Formula; Case; Functional; Remark; Initial-state O 1s binding-energy shift (relative to its element's mean in the defect-free film) [eV]; Initial-state O 1s binding-energy shift (relative to the same atom without the defect) [eV]
amorphous indium-zinc oxide (1:5 In:Zn); "O atom (bonded to 1 In and 2 Zn; to 2 In and 2 Zn without the defect; 1.58 Å from the defect) at interstitial H (charge +1; as a hydroxyl; nearest metals Zn at 2.3 Å, Zn at 2.4 Å, In at 2.5 Å, In at 2.7 Å and Zn at 2.9 Å)"; r2SCAN; "not checked against measurements; a learned potential made the glass; without the cell's charged background, about 0.2 eV higher per unit of positive charge; with the core hole its sign may differ"; -0.04; 0.13
amorphous indium-gallium oxide (1:2 In:Ga); "O atom (bonded to 3 Ga; 2.86 Å from the defect) at an O vacancy holding two H (charge 0; as two H on metals; the missing O was bonded to 3 Ga; nearest metals Ga at 1.9 Å, Ga at 2.3 Å, Ga at 2.7 Å, Ga at 3.0 Å and Ga at 3.3 Å)"; r2SCAN; "not checked against measurements; a learned potential made the glass; includes a lasting rearrangement of the glass; with the core hole its sign may differ"; 0.01; -0.09
amorphous gallium-zinc oxide (1:1 Ga:Zn); "O atom (neighbours Ga at 1.81 Å (which has 4 O), Ga at 1.81 Å (4 O), Zn at 2.07 Å (4 O); 3.29 Å from the defect) at an O vacancy (charge +2; the missing O was bonded to 2 Ga and 1 Zn; nearest metals Ga at 1.6 Å, Ga at 2.0 Å, Zn at 2.0 Å, Zn at 3.0 Å and Zn at 3.4 Å)"; r2SCAN; "not checked against measurements; a learned potential made the glass; includes a lasting rearrangement of the glass; without the cell's charged background, about 0.2 eV higher per unit of positive charge; with the core hole its sign may differ"; -0.48; -0.65
a-In–Ga–Zn–O with cation ratio In:Ga:Zn = 1:3:2; "O atom (bonded to 2 In and 2 Ga; 3.17 Å from the defect) at interstitial H (charge -1; as a hydroxyl; nearest metals Ga at 2.5 Å, Zn at 2.5 Å, Zn at 2.6 Å, Ga at 2.7 Å and In at 2.9 Å)"; r2SCAN; "not checked against measurements; a learned potential made the glass; metals trap two of the electrons, and in HSE06 such forms are almost never as stable as charge +1; includes a lasting rearrangement of the glass; without the cell's charged background, about 0.2 eV higher per unit of positive charge; with the core hole its sign may differ"; -0.14; 0.08
non-crystalline Ga₂O₃; "O atom (bonded to 3 Ga; 2.65 Å from the defect) at an O vacancy (charge +2; the missing O was bonded to 4 Ga; nearest metals Ga at 2.1 Å, Ga at 2.1 Å, Ga at 2.3 Å, Ga at 2.4 Å and Ga at 3.1 Å)"; r2SCAN; "not checked against measurements; a learned potential made the glass; without the cell's charged background, about 0.2 eV higher per unit of positive charge; with the core hole its sign may differ"; 0.47; 0.60
a-In–Ga–Zn–O with cation ratio In:Ga:Zn = 3:1:1; "O atom (neighbours Ga at 1.92 Å (which has 5 O), In at 2.10 Å (5 O), In at 2.15 Å (6 O); 2.5 Å from the defect) at an O vacancy holding one H (charge -1; as H on metal; the missing O was bonded to 2 In and 1 Ga; nearest metals In at 2.0 Å, Ga at 2.2 Å, In at 2.3 Å, In at 3.4 Å and Ga at 3.6 Å)"; r2SCAN; "not checked against measurements; a learned potential made the glass; metals trap two of the electrons, and in HSE06 such forms are almost never as stable as charge +1; without the cell's charged background, about 0.2 eV higher per unit of positive charge; with the core hole its sign may differ"; 0.49; 0.64
amorphous indium-zinc oxide (2:1 In:Zn); "O atom (bonded to 3 In and 1 Zn; 2.67 Å from the defect) at an O vacancy holding two H (charge +2; as one H on metal and a hydroxyl; the missing O was bonded to 4 In; nearest metals In at 1.9 Å, In at 2.0 Å, In at 2.4 Å, In at 2.6 Å and In at 3.3 Å)"; r2SCAN; "not checked against measurements; a learned potential made the glass; includes a lasting rearrangement of the glass; without the cell's charged background, about 0.2 eV higher per unit of positive charge; with the core hole its sign may differ"; -0.07; 0.08
amorphous gallium-zinc oxide (2:1 Ga:Zn); "O atom (bonded to 1 Ga and 2 Zn; 3.45 Å from the defect) at an O vacancy (charge +2; the missing O was bonded to 2 Ga and 2 Zn; nearest metals Ga at 2.1 Å, Ga at 2.3 Å, Zn at 2.4 Å, Zn at 2.7 Å and Ga at 3.6 Å)"; r2SCAN; "not checked against measurements; a learned potential made the glass; without the cell's charged background, about 0.2 eV higher per unit of positive charge; with the core hole its sign may differ"; -0.50; -0.19